Computed values

A neutral vacant S site (site 3 of 4) in a sheet of ZrHf₂S₄Se₂ (27 atoms per supercell) was studied in HSE06 hybrid DFT (remark: doubtful), where its E_vac − E_CBM equals 4.6 eV.
Within rVV10, neutral interstitial Cu in CuSO₃ (C2/m) (30 atoms per supercell) is found to have a maximum atomic displacement in the host lattice of 0.226 Å.
Within r2SCAN meta-GGA, a neutral Fe-on-Co antisite (site 1 of 3) in Co₃Fe₁₃ (P4/mmm) (in the cobalt-rich limit, using a cell of 32 atoms) is found to have a defect formation energy of 0.6 eV.
A neutral vacant Pb site (next to 5 S and 1 Te) in Pb₃S₂Te (P-1) (supercell size: 24 atoms, reference: pure elements) was studied in DFT-LDA (remark: doubtful: it includes the strain energy of another functional's geometry), where its defect formation energy equals 2.2 eV.
VCsSe₂ (C2/c) was studied in HSEsol, where its calculated electronic band gap equals 1.0 eV.
The (101) surface of Zr3Pd2Al (P4/mmm) (11.7 Å film) was studied in v2-sregTM, where its mean density of states in a window of roughly ±0.2 eV centred on EF equals 0.853 states/eV per atom.
Within PET-OMat-S (machine-learned potential), an Ag-for-Cu substitution in CuNO₃ (R-3c) (1/8 substitution) is found to have a ΔE_sub of -0.1 eV.
Within DFT (PBEsol), FeAs₄ (C2/m) is found to have an E_form of -0.2 eV atom⁻¹.